DFT results

tetragonal V₃W₁₃SnSb (I4mm)
functional: DFT-r2SCAN
mean surface energy of the equilibrium shape: 0.86 J/m²
share of the equilibrium shape on its main form of face: 82 %
elongation of the equilibrium shape: 1

Nd3AsSe3 (R3c)
functional: PBEsol's bands and phonons, by Fröhlich's formula
Fröhlich coupling α of the more strongly coupled carrier: 0.80